According to r2SCAN meta-GGA, the (100) face of La$_2$Ni$_2$In [P4/mbm, No. 127] (7.5 Å slab) has a work function Φ of 2.6 eV.

At the DFT-LDA level, Zr on the Ti site ($\mathrm{Zr_{Ti}}$) (14-fold site) in HfTi$_3$Al$_2$ [P$\bar{3}$m1, No. 164] (16.7% Zr-doped) shows an electronic density of states near the Fermi level (within about 0.4 eV) of 0.951 states/eV per atom.

At the DFT (PBEsol) level, the (100) surface of RuO2 [P42/mnm] (4.5 Å film) shows an electronic density of states near the Fermi level (within about 0.2 eV) of 0.934 states/eV per atom.

At the r²SCANh level, Cu on the Pt site ($\mathrm{Cu_{Pt}}$) in BaSrPt [F$\bar{4}$3m, No. 216] (substituted fraction x = 1/8) (remark: doubtful) shows a net spin magnetic moment per cell of 3 μB.